First-principles data

## bixbyite indium oxide, Ni_{In}, charge 0, spin 1/2, on the In site with 6 O at a mean 2.18 Å, about Ci symmetry
PBEsol on HSE06 geometries results
net spin on all the In atoms: 0.02 electrons
net spin on all the Ni atoms: 0.73 electrons
net spin on all the O atoms: 0.24 electrons

## zinc-blende indium phosphide [F-43m, #216], Va_{P}, q = 0, S = 1/2, near-D2d symmetry
r2SCAN on HSE06 geometries results
remark: this charge is never the stable one; a mean over unlike nuclei or directions
net spin on all the In atoms: 0.58 electrons
net spin on all the P atoms: 0.42 electrons

## wurtzite zinc oxide [P6_3mc, #186], Va_{Zn}–In_{Zn}, net charge +1, S = 1 spin state, roughly Cs-symmetric
PBEsol on HSE06 geometries results
net spin on all the In atoms: 0.00 electrons
net spin on all the O atoms: 1.72 electrons
net spin on all the Zn atoms: 0.28 electrons

## silicon-I, Sn_{Si}–In_{Si}, defect charge 0, electron spin 1/2, point symmetry close to C_3v
hybrid DFT (HSE06) results
net spin on all the In atoms: 0.15 electrons
net spin on all the Si atoms: 0.59 electrons
net spin on all the Sn atoms: 0.26 electrons